Computed values

compound	system	method	remark	stable charge state for E_F at the electrode Fermi level [e]	number of electrons donated to the metal gate by the defect, Bader partitioning
V_O in the a-SiO2/W(110) stack (two W(110) electrodes, O excess of 1.8 nm⁻²)	distance to the outermost electrode plane 6.0 Å, interface 2, in am-SiO2, coordination 2 Si, sheet density 8.8×10¹³ cm⁻²	LAK	one site in one model	0.00	0.04